First-principles data

1. In4Al2O9 [Cmcm, no. 63]: HSE06 calculated E_g 3.3 eV